Calculations on SnHgPb2Te4 (space group P2/m) with DFT (r2SCAN) yield a volume of 33 Å³/atom.